First-principles data

formula; symmetry; method; largest spin moment on one atom [μB]
EuCl2; Pnma; HSE06 hybrid DFT; 6.936